Simulation summary

| crystal | case | method | remark | electric quadrupole coupling constant C_Q of the O-17 nucleus [MHz] |
|---|---|---|---|---|
| a-InGaO (In:Ga = 1:2) | O atom (bonded to 2 In and 1 Ga; 3.72 Å from the defect) at an O vacancy holding one H (charge -1; as H on metal; the missing O was bonded to 2 In and 1 Ga; nearest metals Ga at 1.6 Å, In at 2.4 Å, In at 2.5 Å, Ga at 3.2 Å and Ga at 3.4 Å) | HSE06 on r²SCAN geometries | such values missed their lab check; a learned potential made the glass; metals trap two of the electrons, and in HSE06 such forms are almost never as stable as charge +1; includes a lasting rearrangement of the glass | 5.37 |